Formula	Symmetry	Case	Method	Remark	Result
In2GaBP4	Pm	Ge substituting for P (site 4 of 4), 1 in 16	r2SCAN	-	lattice constant a 6.710 Å; lattice constant b 3.847 Å; lattice constant c 6.833 Å; mean distance from the doped site to its 4 nearest neighbours 2.469 Å; change in volume per atom 0.285 %
L12 AgCu3	Pm-3m	(111) surface, 6.4 Å film	HSE06	doubtful	work function 4.51 eV
RbO4I	I41/a	(001) surface, 12.9 Å film	HSEsol	-	computed smallest direct gap 4.713 eV
SnGeTe3	P-31m	2D slab, layer number N = 1	r²SCAN+rVV10	doubtful	work function 5.00 eV